r2SCAN meta-GGA gives monoclinic MgHf₂N₃ (C2/m) a total magnetic moment per atom of 0.00 Bohr magnetons per atom.